Computed values

| Formula | Symmetry | Functional | Remark | Highest zone-center phonon [cm⁻¹] |
|---|---|---|---|---|
| Mg2PtAg | P4/mmm | DFT (PBEsol) | without LO-TO splitting | 289 |